First-principles data

Task: estimate the LDA on r²SCAN+rVV10 geometries result for a shorted capacitor of polar (Pca21) Hf0.5Zr0.5O2 (111) between Pt(111) electrodes (6 cation planes thick, ordered alloy, fcc Pt strained to fit the film, abrupt single-domain model, polarization counted from cubic fluorite, with 1/2 O added for each outermost cation at its top interface, polarized away from the top interface) (remark: not checked against measurements; an electrode reconstructed; an electrode reconstructed in the reference capacitor).
Answer: change in the top electron barrier on going from the stoichiometric to the off-stoichiometric interface 0.72 eV

Q: What does r²SCAN+rVV10 give for a shorted capacitor of polar (Pca21) Hf0.5Zr0.5O2 (111) between Ru(0001) electrodes (6 cation planes thick, ordered alloy, hcp Ru strained to fit the film, abrupt single-domain model, polarization counted from cubic fluorite, with Zn in place of all the outermost cations and 1 O removed for each outermost cation at its top interface, polarized toward the top interface) (remark: not checked against measurements)?
A: The change in the top electron barrier on going from the stoichiometric to the off-stoichiometric interface is 0.58 eV.

Q: What does TASK on r²SCAN+rVV10 geometries give for (001)-oriented polar orthorhombic Hf0.5Zr0.5O2 (space group Pca2_1) between short-circuited (110)-oriented tungsten electrodes (8 cation planes, ordered cation sublattice, film's in-plane lattice imposed on bcc W, abrupt monodomain model, top interface with Sc on all outermost cation sites and a deficit of 1/2 O per such site, P (from cubic fluorite) pointing away from the bottom interface) (remark: not checked against measurements; the film became distorted at an interface)?
A: The change in the top electron barrier on going from the stoichiometric to the off-stoichiometric interface is -1.38 eV.

Task: estimate the TASK on r²SCAN+rVV10 geometries result for a short-circuited Mo(110)/wurtzite Al0.67Sc0.33N(0001)/Mo(110) capacitor (8 cation planes thick, ordered alloy with zigzag chains of the rarer cation, bcc Mo strained to fit the film, single domain, with 1/3 F added for each outermost cation at its top interface, polarized away from the top interface) (remark: not checked against measurements; an interface reacted).
Answer: change in the top electron barrier on going from the stoichiometric to the off-stoichiometric interface 0.04 eV

Task: estimate the RPBE on r²SCAN+rVV10 geometries result for a slab of Pca2_1 Hf0.5Zr0.5O2(111) in contact on both sides with the (111) surface of short-circuited rhodium electrodes (6 cation planes thick, ordered alloy, fcc Rh strained to fit the film, abrupt single-domain model, polarization counted from cubic fluorite, with 1/2 O removed and 1/2 N added for each outermost cation at its top interface, polarized away from the top interface) (remark: not checked against measurements).
Answer: change in the top electron barrier on going from the stoichiometric to the off-stoichiometric interface -0.19 eV

Task: estimate the TASK on r²SCAN+rVV10 geometries result for a shorted capacitor of polar (Pca21) ZrO2 (111) between Ru(0001) electrodes (6 cation planes thick, hcp Ru strained to fit the film, abrupt single-domain model, polarization counted from cubic fluorite, with 1/2 O added and 1/2 H added for each outermost cation at its top interface, polarized toward the top interface) (remark: not checked against measurements).
Answer: change in the top electron barrier on going from the stoichiometric to the off-stoichiometric interface 0.53 eV

Q: What does r²SCAN+rVV10 give for a shorted capacitor of polar (Pca21) Hf0.5Zr0.5O2 (001) between Si-ended CoSi2(001) electrodes (8 cation planes thick, ordered alloy, fluorite-type CoSi2 strained to fit the film, abrupt single-domain model, polarization counted from cubic fluorite, with 1/2 O removed and 1/2 F added for each outermost cation at its top interface, polarized away from the top interface) (remark: not checked against measurements; the electrode is strained by up to 5.1%)?
A: The change in the top electron barrier on going from the stoichiometric to the off-stoichiometric interface is -0.36 eV.

Task: estimate the RPBE on r²SCAN+rVV10 geometries result for a polar Pca2_1 Hf0.5Zr0.5O2(001) slab between the Ti faces of two TiN(111) electrodes shorted together (8 cation planes thick, ordered alloy, rock-salt TiN strained to fit the film, abrupt single-domain model, polarization counted from cubic fluorite, with Ta in place of all the outermost cations and 1/2 O added for each outermost cation at its top interface, polarized away from the top interface) (remark: not checked against measurements; the film became distorted at an interface; the reference film became distorted at an interface).
Answer: change in the top electron barrier on going from the stoichiometric to the off-stoichiometric interface 0.34 eV